First-principles data

Pt on Si's site with added H near the interface of HfO2/SiO2 on Si0.75Ge0.25(001) strained to Si (3.1 Å into the Si0.75Ge0.25 from interface 1, the upper (001) face of Si0.75Ge0.25 against SiO2) was studied in r2SCAN (remark: one site in one model; this method missed its lab check), where its Pt–H separation at charge state -1 equals 1.603 Å, its harmonic Pt-H stretch wavenumber, charge state -1 equals 2064 cm⁻¹, its Pt-H stretching-mode wavenumber including anharmonicity, charge state -1 equals 1972 cm⁻¹, its harmonic Pt-D stretch wavenumber at charge state -1 equals 1464 cm⁻¹ and its anharmonic Pt–D stretching-mode wavenumber (q = -1) equals 1418 cm⁻¹.